{"compound": "Y₃Mg₃FeSb₂", "space_group": "P6̄2m, no. 189", "method": "PBE", "maximum on-site magnetic moment [μ_B]": 2.32, "magnetization [T]": 0.00, "magnitude of the spin polarization at the Fermi level [%]": 0.0, "energy by which FM order is favored over the best competing order [meV per magnetic atom]": -141}
{"compound": "LiPrPtSn", "space_group": "Pnnm, no. 58", "method": "HSE06", "remark": "4f levels left out", "calculated band gap [eV]": 0.00}
{"compound": "Y₃Mn₃Ga₂Si", "space_group": "P6̄2m, no. 189", "method": "r2SCAN", "maximum on-site magnetic moment [μ_B]": 3.89, "magnetization [T]": 0.23, "magnitude of the spin polarization at the Fermi level [%]": 48, "energy by which FM order is favored over the best competing order [meV per magnetic atom]": -136.1}
{"compound": "NaCaBiI6", "space_group": "P312", "method": "vdW-DF-cx", "mean atomic volume [Å³ per atom]": 39.8}
{"compound": "NaLi₂NbO₄", "space_group": "Pnma, no. 62", "method": "HSE06", "calculated minimum direct energy gap [eV]": 6.40, "ρ_calc [g/cc]": 3.18, "energy relative to competing phases [meV/atom]": 17}
{"compound": "Ba₂MnTaO₆", "space_group": "I4/mmm, no. 139", "method": "PBE", "maximum on-site magnetic moment [μ_B]": 3.11, "magnetization [T]": 0.00, "energy by which FM order is favored over the best competing order [meV per magnetic atom]": -20.9}
{"compound": "V₂TeI₂", "space_group": "P3̄m1, no. 164", "method": "r²SCAN+rVV10", "ρ_calc [g/cc]": 5.64, "energy relative to competing phases [meV/atom]": 58, "E_coh [eV atom⁻¹]": 3.76}
{"compound": "sodium monosilicide", "space_group": "P4̄3n, no. 218", "method": "r2SCAN", "energy relative to competing phases [meV/atom]": -59}
{"compound": "FeNi₄P", "space_group": "C2/m, no. 12", "method": "r2SCAN", "mean atomic volume [Å³ per atom]": 10.7}
{"compound": "Tl₂Ag₂SnTe₄", "space_group": "Ibam, no. 72", "method": "r²SCAN+rVV10", "formation energy from the elements [eV atom⁻¹]": -0.21}
{"compound": "Cs₃As₃P₄", "space_group": "Cm, no. 8", "method": "r2SCAN", "ρ_calc [g/cc]": 3.23, "energy relative to competing phases [meV/atom]": 61, "E_coh [eV atom⁻¹]": 2.90}
{"compound": "MnCrGeO₆", "space_group": "P4₂nm, no. 102", "method": "r²SCAN+U", "maximum on-site magnetic moment [μ_B]": 2.59, "magnetization [T]": 0.00, "energy by which FM order is favored over the best competing order [meV per magnetic atom]": -7}
{"compound": "FrFeSn₂O₆", "space_group": "P1̄, no. 2", "method": "r2SCAN", "ρ_calc [g/cc]": 5.44, "energy relative to competing phases [meV/atom]": 67}
{"compound": "CuMn(TeO₃)₂", "space_group": "P2₁/c, no. 14", "method": "r2SCAN", "mean atomic volume [Å³ per atom]": 12.6}
{"compound": "Lu2HgTe4", "space_group": "P-3m1", "method": "r²SCAN+rVV10", "bulk modulus B [GPa]": 30}
{"compound": "α2-Ti₃Ga", "method": "PBE", "net spin moment [μ_B/atom]": 0.00}